When Ag2BiAlS4 [Pmn2_1] is calculated with r²SCAN shifted to the HSE06 gap, the index of refraction for a-polarized light (589 nm) is 3.10, the index of refraction along b at a wavelength of 589 nm is 2.64 and the index of refraction for c-polarized light (589 nm) is 2.83. We ran HSE06 on RaGa2Br6 [R3] and found that its calculated Eg^dir is 4.21 eV, its calculated band gap with SOC is 4.17 eV and its calculated SOC-corrected minimum direct gap is 4.17 eV. We ran r2SCAN on La3FeAlS7 [P63] and found that its electron effective mass along the c axis is 2.5 m_e. We ran r²SCAN+rVV10 on MgAlC [R-3m] and found that its shortest Al–C bond length is 1.99 Å and its shortest Mg–C bond length is 2.50 Å.